With r2SCAN meta-GGA, we obtain for Ta5B6 (space group Cmmm) a √⟨v_F²⟩ of 7.00 10⁵ m/s, an a-axis plasma frequency of 5.51 eV, a Drude plasma frequency for E ∥ b of 5.25 eV and a plasma frequency for light polarized along c of 4.98 eV.

Calculations on HfGe (space group Pnma) with r2SCAN meta-GGA yield a √⟨v_F²⟩ of 5.26 10⁵ m/s, an a-axis plasma frequency of 2.44 eV, a Drude plasma frequency for E ∥ b of 2.66 eV and a plasma frequency for light polarized along c of 2.58 eV.

With r2SCAN meta-GGA, we obtain for Ti2W2C3 (space group C2/m) a √⟨v_F²⟩ of 4.75 10⁵ m/s, an a-axis plasma frequency of 3.64 eV, a Drude plasma frequency for E ∥ b of 4.53 eV and a plasma frequency for light polarized along c of 3.89 eV.

Calculations on CaBeGe (space group P-6m2) with r2SCAN meta-GGA yield a √⟨v_F²⟩ of 4.98 10⁵ m/s, an a-axis plasma frequency of 3.74 eV, a Drude plasma frequency for E ∥ b of 3.74 eV and a plasma frequency for light polarized along c of 2.46 eV.